{"formula": "Co₄Pd₅PtNi₂", "sg": "No. 1", "case": "P1 order with 25% unlike pairs", "xc": "PBEsol", "volume per atom [Å³ per atom]": 12.8}
{"formula": "KSrSb", "sg": "No. 129", "xc": "AM05", "volume per atom [Å³ per atom]": 43.3}
{"formula": "rocksalt InP", "sg": "No. 225", "case": "+2.4% uniaxial strain along [110]", "xc": "r²SCAN", "remark": "doubtful", "E_strain [meV per atom]": 4.365}
{"formula": "roquesite (CuInS₂)", "case": "at 4.5 GPa", "experiment": "CuInS2 (chalcopyrite, I-42d) at ambient pressure: band gap 1.5 eV (298 K)", "xc": "HSE06", "calculated E_g^dir [eV]": 1.481}
{"formula": "SrCaPd2In4Si2", "sg": "C2", "xc": "PBEsol", "volume per atom [Å³ per atom]": 21.7}
{"formula": "As₂O₃", "sg": "No. 160", "experiment": "As2O3 (phase not stated): band gap 4.0 eV", "xc": "HSE06+D3", "calculated band gap [eV]": 4.53}
{"formula": "Zr₄MoN₄", "sg": "No. 87", "xc": "vdW-DF3-opt2", "average DOS within approximately ±0.2 eV of the Fermi level [states/eV per atom]": 0.238}
{"formula": "Mn₃Co₄Al", "sg": "No. 65", "case": "Cmmm order with 42% unlike pairs", "xc": "PET-OMat-S (machine-learned potential)", "Voigt–Reuss–Hill shear modulus [GPa]": 94.52, "Young's modulus E in the Hill approximation [GPa]": 244.9, "highest phonon frequency at q = 0 for the cell used in the calculation [1/cm]": 358.2, "energy relative to the ordered I4/mmm structure [meV per atom]": 3.489, "Poisson's ratio ν_H in the Hill approximation": 0.296, "aggregate compressional wave velocity V_P [km s⁻¹]": 6.500}
{"formula": "SrPbSSe", "sg": "No. 160", "xc": "SCAN+rVV10", "harmonic mean of the directional hole effective masses [m0]": 0.372}
{"formula": "Mg2Nb2Sc", "sg": "I4/mmm", "case": "on the lattice of Mg2Hf2Sc", "xc": "r²SCAN", "avg. NN distance r_NN [Å]": 3.109, "average nearest-neighbor distance at the 12-coordinate Nb site [Å]": 3.130}
{"formula": "TiFe₄In", "sg": "No. 216", "xc": "PBEsol", "remark": "doubtful", "net spin moment [μ_B/atom]": 0.99}
{"formula": "ordered Cd₀.₇₅Hg₀.₂₅S", "sg": "No. 38", "xc": "PBEsol", "calculated E_g^dir [eV]": 0.687}
{"formula": "Sr₂Cr₃As₂O₂", "sg": "No. 139", "case": "spins alternating (100) planes", "xc": "PBEsol", "volume per atom [Å³ per atom]": 16.1}
{"formula": "Sc₂SbSe", "sg": "No. 166", "xc": "PBEsol", "B_0 [GPa]": 79}
{"formula": "HfPb", "sg": "Cmcm", "xc": "HSE06", "volume per atom [Å³ per atom]": 23.5}
{"formula": "NaScSn₂O₆", "sg": "No. 146", "xc": "PBEsol", "static dielectric constant": 12.3}
{"formula": "Mn₂CoPb", "sg": "No. 216", "case": "on the lattice of Mn2CoGe", "xc": "PET-OMat-S (machine-learned potential)", "B_0 [GPa]": 424}
{"formula": "Hg6S4SeTe", "sg": "P3m1", "xc": "PBEsol+D3(BJ)", "remark": "doubtful: it includes the strain energy of another functional's geometry", "formation energy [eV/atom]": -0.14}
{"formula": "BaSnTi2O6", "sg": "Cm", "xc": "GW (G0W0@PBEsol)", "calculated band gap [eV]": 3.32}
{"formula": "C3H3BrN2O3", "sg": "P21/m", "case": "+1% biaxial strain in the (100) plane", "xc": "r2SCAN+D3(BJ)", "calculated E_g^dir [eV]": 3.335}
{"formula": "ordered Zn₀.₄Cd₀.₆S₀.₂Se₀.₈", "sg": "No. 44", "xc": "HSE06", "calculated band gap [eV]": 1.96}
{"formula": "TiMoCo₆", "sg": "No. 187", "case": "at 8 GPa", "xc": "LDA", "average DOS within approximately ±0.2 eV of the Fermi level [states/eV per atom]": 0.908}
{"formula": "Ti₂Pd₂GaSb", "sg": "No. 40", "case": "at 2.5 GPa", "xc": "r2SCAN0", "calculated band gap [eV]": 1.63}
{"formula": "VPd₄Au₃", "sg": "No. 69", "case": "-1% biaxial strain in the (001) plane", "xc": "r²SCAN", "net spin moment [μ_B/atom]": 0.00}